First-principles data

DFT-PBEsol predicts that TiAl₃N₄(100) surface in I4/mmm, #139 (slab thickness = 8.2 Å) has a density of states within about 0.2 eV of the Fermi level of 0.286 states/eV per atom. DFT (r2SCAN) gives the (101) surface of Sc5PtAu4 in P4/mmm (13.2 Å film) a density of states within about 0.2 eV of the Fermi level of 0.629 states/eV per atom. hybrid DFT (HSE06) gives SrLaIr₂Ge₄(010) surface in Amm2, #38 (slab thickness = 11.0 Å) a work function of 3.76 eV. LAK predicts that Te substituting for Sb in Sc2AsSb in R-3m (1 in 7) has a density of states within about 0.4 eV of the Fermi level of 0.185 states/eV per atom. PBEsol+D3 predicts that a sheet of Bi2In2Sb2Te9 in Cm (1 layer) has an ionization energy of 4.92 eV. PET-OMAD-S (machine-learned potential) predicts that TiNbAl₃Pt₃ in Pmm2, #25 has a transverse speed of sound in a polycrystal of 2.626 km/s and an elastic Debye temperature of 351.9 K. DFT (LDA) gives NaSi₃Ge₃ in Cmc2₁, #36 a density of states within about 0.4 eV of the Fermi level of 0.250 states/eV per atom. AM05 gives Na₃CrSiCO₇ in P2₁/m, #11 a largest spin moment on one atom of 2.310 μB. DFT-PBEsol predicts that a silver atom occupying a palladium lattice site (site 1 of 7) in Pd₁₄ZnAs in Amm2, #38 (sublattice concentration 1/28) has a substitution energy of -0.15 eV. DFT-PBEsol predicts that RuCo₃(112̄0) surface in P6̄m2, #187 (slab thickness = 5.1 Å) has a mean distance to the nearest neighbour of 2.374 Å, a distance between the film's outermost nuclei of 3.749 Å and a shortest distance between two atoms of 2.324 Å. DFT (r2SCAN) predicts that Sr₃In₄Ga₂(010) surface in C2/m, #12 (slab thickness = 9.7 Å) has a mean distance to the nearest neighbour of 2.986 Å, a distance between the film's outermost nuclei of 7.631 Å and a shortest distance between two atoms of 2.726 Å. vdW-DF predicts that Sr₂Mn₃As₂O₂(100) surface in I4/mmm, #139 (slab thickness = 3.9 Å) (remark: doubtful) has a density of states within about 0.2 eV of the Fermi level of 0.547 states/eV per atom.